wolframite-type scandium tantalate (P2/c) (biaxially strained by +1.5% in the (010) plane, cell otherwise fixed) was studied in HSE06, where its computed band gap equals 5.64 eV.
pyrite-type SiN₂ (under uniaxial strain of +1.5% in the [110] direction, other dimensions fixed) was studied in mTASK, where its computed band gap equals 6.43 eV.
Within r²SCAN+D3(BJ)-ATM, SnCs₂BrI₃ (Immm) (remark: doubtful) is found to have a static relative permittivity of 21.4.
Within PBEsol, BeZn5SSe5 (Pm) (at 0.5 GPa) (remark: without LO-TO splitting) is found to have a highest-frequency Γ mode without LO–TO splitting of 484 1/cm.
AlSiTe (R-3m) was studied in rVV10, where its C13 equals 12.28 GPa, its C33 equals 46.82 GPa, its C44 equals 11.86 GPa and its ν (Hill average) equals 0.245.
Within HSE06, Zn₂Au₂La (I4/mmm) is found to have a computed band gap of 0.00 eV.
Sn₂SrSbAs (C2/m) was studied in PBEsol, where its Voigt–Reuss–Hill shear modulus equals 28.07 GPa, its E_VRH equals 69.18 GPa, its ω_max(Γ) of the simulation cell equals 170.2 1/cm, its enthalpy of mixing ΔH_mix from the R-3m end members SrSn₂Sb₂ and SrSn₂As₂ equals 16.11 meV per atom, its ν (Hill average) equals 0.233 and its polycrystalline P-wave velocity equals 3.694 km/s.
Within r²SCAN, SnLa₂SrO₆ (R-3) (-4.5% [11-20] uniaxial strain) is found to have a computed lowest direct band-gap energy E_dir of 4.976 eV.
Within r²SCAN, AlCsSi (P-6m2) is found to have a mass per unit volume of 3.183 g/cm^3, a mean distance to the closest neighbouring atom of 2.963 angstrom, an a of 4.256 angstrom, a cell parameter along the c axis of 6.250 angstrom and an average distance from the Cs site to its 18 nearest neighbors of 4.069 angstrom.
Within SevenNet-l3i5+D3(BJ) (machine-learned potential), Nb₂Mg₄O₉ (P6₃/m) is found to have a bulk modulus B_0 of 127 GPa.
Within PBEsol, InAl₃Zn₂Ti₆ (I4mm) is found to have a density of states within about 0.4 eV of the Fermi energy of 0.883 states/eV per atom, a Voigt–Reuss–Hill shear modulus of 64.19 GPa, an E_VRH of 163.2 GPa, an ω_max(Γ) of the simulation cell of 334.8 1/cm, an enthalpy of mixing ΔH_mix from the P4/mmm end members Ti₃ZnAl₂ and Ti₃ZnIn₂ of 1.796 meV per atom and a ν (Hill average) of 0.272.
ordered In₀.₆₂₅Al₀.₃₇₅P (R3m) was studied in PBEsol (remark: without LO-TO splitting), where its highest-frequency Γ mode without LO–TO splitting equals 452 1/cm.
VSeBr (P21/m) was studied in HSE06+D3, where its volume per atom equals 23.5 Å³/atom.
GaCa₃O (Pm-3m) (under biaxial strain of +0.8% in the (001) plane) was studied in HSE06 (remark: doubtful: the k-mesh, or the interpolation on it, may be too coarse; without LO-TO splitting), where its highest-frequency Γ mode without LO–TO splitting equals 299 1/cm.
germanium monohydride (R-3m) was studied in HSE06+D3 (remark: doubtful: it relaxed to a cell whose proportions differ from the given one's by over 8%), where its computed band gap equals 1.81 eV.
RbMgSbBr6 (P312) was studied in r²SCAN, where its E_form equals -1.44 eV atom⁻¹.